Computed values

At the PET-MAD (a learned potential) level, a Σ13(510) CSL boundary in Mo whose atomic site of small local volume is vacant shows a grain boundary segregation energy per defect of -2.64 eV, a boundary energy γ of 1.68 J/m2 and a grain boundary excess volume of 0.153 Å.
According to DFT-r2SCAN, a Σ11(113) rhodium boundary with its compressed lattice site occupied by C solute has a grain boundary segregation energy per defect of 0.53 eV, a boundary energy γ of 1.21 J/m2 and a grain boundary excess volume of 0.939 Å.
According to PET-MAD (a learned potential), a Σ13(134) grain boundary in Mo with O in hole 3 and O for its roomy atom and its tight atom taken out has a grain boundary segregation energy per defect of -1.76 eV, a boundary energy γ of 0.0700 J/m2 and a grain boundary excess volume of 1.73 Å.
At the r2SCAN (on a learned potential's structure, coarse mesh) level, the Ru (21-30) grain boundary (structure 2) with C at interstitial site 1 shows a grain boundary segregation energy per defect of -1.28 eV.